First-principles data

[r2SCAN+rVV10] a-InGaZnO₄ terminated by OH at an areal density of 6.9 nm⁻², loss peak (mostly the O-H stretch of hydrogen-bonded OH bonded to two Zn) in the infrared difference spectrum (after less before, reacting groups only, field normal to the surface, 20 cm-1 line width) of the step O-AlCl2* + H2O → O-AlCl(OH)* + HCl (earlier: AlCl3 monomer binds at O-H and loses Cl as HCl), 1.2 nm² cell (remark: not checked against measurements; one small patch, and a learned potential made the glass; noisy force constants; the product may have lower forms): magnitude of the negative IR difference peak per cell, as the intensity of one line of equal height = 22 km/mol